Computed values

zircon-type HfSiO₄, N-Ti pair (N(O)–Ti(Hf)) / HSE06 (remark: N_O–Ti_Hf(+5) may not be converged; the host may rearrange around N_O–Ti_Hf(+5); N_O(+5) may not be converged; the host may rearrange around N_O(+5)) / Eb (EF at the VBM, energy released on pairing) 0.21 eV
SmBrClF (R3m, rhombohedral) / r²SCAN+rVV10 (remark: 4f levels left out) / exfoliation energy 12.1 meV Å⁻² / energy per atom required to isolate a layer from the bulk 42 meV/atom / electrostatic potential step across the monolayer 0.05 eV / monolayer thickness t (top to bottom atomic plane) 3.71 Å / single-layer strain on separation from the parent crystal 0.0 %
Cu₂Zn₀.₅Mn₀.₅SiSe₄ (Pmn2₁, orthorhombic), randomly substituted solid solution / r2SCAN / mixing energy 0.5 meV/atom / ΔH_mix/[x(1 − x)] 0.015 eV per shared site / net spin magnetization 0.00 Bohr magnetons per atom / crystallographic density Dx 5.15 g cm⁻³ / deviation from Vegard's law, (V − V_Vegard)/V_Vegard 0.0 %
MnₓPd₁₋ₓNiAs (x = 0.722) (P6̄2m, hexagonal), randomly substituted solid solution / r2SCAN / cell volume per atom 14 Å3/atom